Computed values

Sb substituting for Ge (SbGe) (next to 1 Mo, 5 Si and 4 W) in MoW2Ge2Si4 (Cm) (1 in 6) was studied in PBE, where its substitution energy equals 1.58 eV. Cd substituting for Zn (CdZn) in SnZnLi2Se4 (I-4) (1 in 4) was studied in MACE-MPA-0 (machine-learned potential), where its substitution energy equals 0.22 eV. Within PBEsol, Na substituting for Zr in Hf3ZrMo2N6 (R3) (1 in 4) is found to have a substitution energy of 2.54 eV. Ni substituting for Ir (NiIr) in IrSi (P213) (1 in 16) was studied in PBEsol (remark: doubtful), where its substitution energy equals 0.11 eV. S substituting for Cl in Ac2O2BrCl (P4mm) (1 in 4) was studied in r²SCAN+D3(BJ)-ATM (remark: doubtful: it includes the strain energy of another functional's geometry), where its substitution energy equals 3.05 eV. Within SevenNet-0+D3(BJ) (machine-learned potential), I substituting for Se (site 2 of 2) in Zn2SSe (P3m1) (1 in 8) is found to have a substitution energy of 0.37 eV. Within r²SCAN, Cu substituting for Fe (CuFe) in C15 Fe2Hf (Fd-3m) (1 in 16) (remark: doubtful: it includes the strain energy of another functional's geometry) is found to have a substitution energy of 0.90 eV. Within r²SCAN, Hf substituting for Ti in LiLaTi2O6 (Pmm2) (1 in 8) (remark: doubtful) is found to have a substitution energy of -0.70 eV. Si substituting for Ir in Zr2Ir (I4/mcm) (1 in 8) was studied in LDA (remark: doubtful: it includes the strain energy of another functional's geometry), where its substitution energy equals -0.24 eV. Within rev-vdW-DF2, C substituting for N (CN) (site 4 of 4) in alpha-Si3N4 (P31c) (1 in 16) (remark: doubtful: it includes the strain energy of another functional's geometry) is found to have a substitution energy of 3.96 eV. S substituting for Br (SBr) (next to 3 Pb) in SnPb2Br2I4 (P3m1) (1 in 8) was studied in PBE+D3 (remark: doubtful: it includes the strain energy of another functional's geometry), where its substitution energy equals 2.26 eV. P substituting for Ge (7-fold site) in TaBGe2 (P3m1) (1 in 18) was studied in r²SCAN, where its substitution energy equals -0.05 eV. Al substituting for Ge (AlGe) (site 3 of 5) in SiGe5N8 (Pm) (1 in 10) was studied in PBE (remark: doubtful: it includes the strain energy of another functional's geometry), where its substitution energy equals -1.48 eV. Within PBEsol, Ni substituting for Co in TiMoCo (Ima2) (1 in 8) is found to have a substitution energy of -0.01 eV. Within PBEsol, Zn substituting for Ga (site 1 of 3) in Ga3Al5N8 (Cm) (1 in 6) (remark: doubtful: it includes the strain energy of another functional's geometry) is found to have a substitution energy of 2.53 eV. Sr substituting for Ba (SrBa) in IrCaBa2O6 (Fm-3m) (1 in 6) was studied in vdW-DF2 (remark: doubtful: it includes the strain energy of another functional's geometry), where its substitution energy equals 0.26 eV.